Calculated properties

With rev-vdW-DF2, we obtain for plumbous bromide (space group #62) (+2% strain applied along the [100] axis) a longest Pb–neighbour distance in the first coordination sphere of 3.063 Å and a mean transverse normal strain of -0.401 %.